Computed values

When a Cd_{In} center in intermetallic SrIr2In2 [I4/mmm] (1 of 10 replaced) is calculated with r2SCAN+SOC (remark: doubtful: it includes the strain energy of another functional's geometry), the ΔE_sub is 0.63 eV.
We ran r2SCAN on Al6Co2Cu2Hf6PdRh [P-6] and found that its volume per atom is 16.0 Å³/atom.
When a Na_{Rh} center in intermetallic NbRh [P4/mmm] (1 of 16 replaced) is calculated with PBEsol (remark: doubtful), the ΔE_sub is 3.54 eV.
We ran MS-PBEl on intermetallic HfTaFe4 [F-43m] (remark: doubtful: it includes the strain energy of another functional's geometry) and found that its E_form is -0.22 eV/atom.
When Co substituting for Fe in Sc3FeSi3 [C2/m] (1 in 6) is calculated with r2SCAN, the density of electronic states g(E) within roughly 0.4 eV on either side of the Fermi level is 0.573 states/eV per atom.
We ran PET-OMat-S (machine-learned potential) on a S_{Se} center (site 1 of 2) in Pd3CuSe6 (palladium copper selenide) [R3] (1 of 24 replaced) and found that its ΔE_sub is 0.12 eV.
We ran HSE06 on a Sb_{Si} center in C2Nb4Si [Cmcm] (1 of 6 replaced) and found that its ΔE_sub is 2.15 eV.
We ran r2SCAN on Y8Si5As [I-4] and found that its a-axis lattice constant is 8.776 Å and its length of lattice vector c is 8.783 Å.